When interstitial Na at the intrinsic stacking fault on (111) in GaAs (F-43m) (charge +1) is calculated with r2SCAN (VASP), the Bader charge of Na at the lowest-energy site in the fault is 0.8 e, the d_min(Na–Ga) at the minimum-energy site in the fault is 2.737 Å, the Bader charge on Na in the bulk-like region far from the fault is 0.8 e and the shortest Na–Ga bond length far from the fault is 2.642 Å. We ran r2SCAN (VASP) on Na_i at a (4,1)-type SF on the (0001) plane in carborundum (P6₃mc, #186) (4H polytype, Zhdanov notation read towards the Si face, charge state +1) and found that its Bader charge of Na at the lowest-energy site in or adjacent to the fault is 0.7 e, its distance from Na to its nearest C neighbor at the most energetically favorable site within or next to the fault is 2.087 Å, its Bader charge on Na in the bulk-like region far from the fault is 0.7 e and its shortest Na–C bond length far from the fault is 2.086 Å. When single Na atom on unsupported 1H-phase MoS₂ monolayer with a pore left by removing one Mo and its full shell of six S (at its landing site) is calculated with r2SCAN+rVV10, the QTAIM charge of Na is 0.86 e, the μ_Na (Hirshfeld) is 0.04 μB, the net magnetic moment (spin) is 5 μB and the nearest-neighbour Na–Mo distance is 3.53 Å. We ran r2SCAN meta-GGA on sodium interstitial in amorphous Si₄O₅N₂ (q = 0, mean over supercells) (remark: a learned potential made the glass; charge or spin leaves the guest in some cells) and found that its Q_Bader(Na) at the initial minimum of the migration path is 0.91 e, its M_tot (initial state of migration) is 1 μB, its nearest-neighbour distance of Na in the initial state of migration is 2.32 Å and its E_strain of the glass (initial state of migration) is 2.82 eV. When sodium interstitial in amorphous W₂N (starting positions at the largest voids, after relaxation, mean over sites) is calculated with r2SCAN meta-GGA (remark: a learned potential made the glass), the QB(Na) at the TS of the lowest-Ea hop is 0.80 e, the V_Bader(Na) at the lowest-barrier saddle point is 6.4 Å³, the local moment on the Na atom at the top of the lowest migration barrier is 0.0 μB and the closest-atom distance from Na at the transition state of the lowest-barrier diffusion hop is 2.10 Å. When sodium interstitial in amorphous TiSi (starting positions at the largest voids, after relaxation, mean over sites) is calculated with r2SCAN meta-GGA (remark: a learned potential made the glass), the QB(Na) at the TS of the lowest-Ea hop is 0.72 e, the V_Bader(Na) at the lowest-barrier saddle point is 7.3 Å³, the local moment on the Na atom at the top of the lowest migration barrier is 0.0 μB and the closest-atom distance from Na at the transition state of the lowest-barrier diffusion hop is 2.50 Å. We ran r2SCAN+rVV10 on one Na atom on an ideal, vacancy-free GaS ML membrane (freestanding) (at its landing site) and found that its QTAIM charge of Na is 0.90 e and its nearest-neighbour Na–S distance is 2.77 Å.